Simulation summary

r2SCAN predicts that YSc$_3$Ni$_4$ [R-3m, rhombohedral] has an Y 4d orbital occupancy per atom of 2.4, a barycentre of the filled part of the Y 4d band referenced to the Fermi energy of -2.21 eV, a Sc 3d orbital occupancy per atom of 1.9, a barycentre of the filled part of the Sc 3d band referenced to the Fermi energy of -2.12 eV, a Ni 3d orbital occupancy per atom of 8.9 and a barycentre of the filled part of the Ni 3d band referenced to the Fermi energy of -1.99 eV.
r2SCAN predicts that Pd$_2$Pt$_3$Ge$_2$ [C2/m, monoclinic] has a Pd 4d orbital occupancy per atom of 9.3, a barycentre of the filled part of the Pd 4d band referenced to the Fermi energy of -2.95 eV, a Pt 5d orbital occupancy per atom of 9.0, a barycentre of the filled part of the Pt 5d band referenced to the Fermi energy of -3.50 eV, a Ge 4s orbital occupancy per atom of 1.4 and a barycentre of the filled part of the Ge 4s band referenced to the Fermi energy of -9.96 eV.